First-principles data

Sc3Rh4Cu (R-3m, no. 166) by r²SCAN (remark: metallic, and in good metals electrons carry most of the heat) → bulk/shear modulus ratio 3.01, longitudinal wave velocity 5.27 km s⁻¹, transverse elastic wave velocity vt 2.53 km s⁻¹, average elastic wave velocity vm 2.84 km s⁻¹, Debye temperature θD 340 K, minimum lattice thermal conductivity κ_min 0.93 W/(m K)
Mg5Rh2 (R-3m, no. 166) by r²SCAN → Rh-site Vzz -2.09 ×10²¹ V/m², quadrupole asymmetry parameter for rhodium 0.00
YPt4Sn12 (Im-3, no. 204) by r²SCAN → theoretical Eg (with SOC) 0.00 eV
Hg3CrO5 (Pca2_1, no. 29) by r2SCAN+U → formation energy from the elements -1.01 eV/atom
NiSn2 (Fm-3m, no. 225) by r²SCAN → electronic DOS at the Fermi energy 0.37 per eV per atom
SrZn2In (Pmma) by r²SCAN → mean atomic volume 23.1 A^3/atom
Y2NiPt3Ga4 (P-4m2) by r²SCAN → Ni–Ga nearest-neighbor distance 2.45 angstrom, Pt–Ga nearest-neighbor distance 2.45 angstrom, Y–Pt nearest-neighbor distance 3.12 angstrom
NiGe4 (P4/mmm, no. 123) by r2SCAN+rVV10 → formation energy from the elements 0.07 eV/atom
SmCuP2 (I4/mmm, no. 139) by r²SCAN → modulus of rigidity (G) 69.1 GPa, Young's modulus E 171 GPa, Poisson's ratio σ 0.24, volumetric mass density 6.51 g/cm³, B 109 GPa, Ranganathan–Ostoja-Starzewski anisotropy index 0.08
Cs3KCr2O8 (P-3m1, no. 164) by r2SCAN shifted to the HSE06 gap → ordinary refractive index at 589 nm 1.86, refractive index along the c axis at 589 nm 1.89
K3La2YS6 (C2/m, no. 12) by r2SCAN+rVV10 → Y–S nearest-neighbor distance 2.78 angstrom, La–S nearest-neighbor distance 2.89 angstrom, K–S nearest-neighbor distance 3.18 angstrom
LaCeN2I (P21/m) by r2SCAN+rVV10 → Ce–N nearest-neighbor distance 2.16 angstrom, La–N nearest-neighbor distance 2.39 angstrom, La–I nearest-neighbor distance 3.49 angstrom
LiCaGe (Pnma, no. 62) by r²SCAN → reflectivity at 450 nm 43 %, reflectivity at 550 nm 28 %, reflectivity at 633 nm 31 %, reflectivity at 650 nm 31 %
BiGaAl2O6 (C2/c, no. 15) by r²SCAN → mean atomic volume 12.6 A^3/atom
La3Rh4Si4 (I-43m, no. 217) by r²SCAN → Si-site Vzz -4.41 ×10²¹ V/m², quadrupole asymmetry parameter for silicon 0.00
NaMnBrF2 (P2_1/m, no. 11) by r2SCAN+U → density of states effective mass for electrons 0.42 m_e, effective conduction band density of states (300 K) 6.9e+18 cm⁻³, energy offset of the next same-spin conduction band 1.17 eV, effective mass of holes 16 m_e, valence-band density-of-states effective mass 14 m_e, effective density of states in the valence band at room temperature 1.4e+21 cm⁻³
NaCoPO4 (P2_1/c, no. 14) by r2SCAN+U → average volume of sodium atoms by Bader partitioning 8.9 Å3, average volume of cobalt atoms by Bader partitioning 11.8 Å3, average volume of phosphorus atoms by Bader partitioning 2.8 Å3, average volume of oxygen atoms by Bader partitioning 17.6 Å3
Rb2Ba2IrO6 (C2/m, no. 12) by r²SCAN → mean atomic volume 20.6 A^3/atom
V2MoPt (P4/mmm, no. 123) by r²SCAN → formation energy from the elements -0.34 eV/atom
Sc3RuCu2 (Cmmm, no. 65) by r²SCAN → Ru-site Vzz 1.75 ×10²¹ V/m², quadrupole asymmetry parameter for ruthenium 0.26, absolute value of eQV_zz/h at the ruthenium nucleus 19.5 MHz, Ru NQR frequency ν_NQR (highest line) 5.77 MHz
BaYMg4 (F-43m) by r²SCAN → ħω_p (intraband, unscreened) 3.26 eV, ħω of the lowest plasmon 9.85 eV, plasmonic quality factor −ε1/ε2 at 633 nm 0.65, total solar absorptance of an opaque surface 35 %, T_vis of a 10 nm film 41 %, mean ε2 over 800–2500 nm (interband only, no Drude term) 45
FrKNaSb (P-3m1, no. 164) by r2SCAN with spin–orbit coupling → VB spin splitting 0.00 meV, VB spin-splitting coefficient α 0.00 eV Å, conduction-band spin splitting Δc 0.00 meV, linear spin-splitting coefficient of the conduction band 0.00 eV Å
V2Mn3Ga (Cmmm, no. 65) by r²SCAN → Ga 4p electron count per atom (filled states) 2.8, band center ε_4p − EF of occupied Ga states -3.39 eV
Nb2MoIr (P4/mmm, no. 123) by r²SCAN → absolute value of eQV_zz/h at the molybdenum nucleus 2.81 MHz, Mo NQR frequency ν_NQR (highest line) 0.843 MHz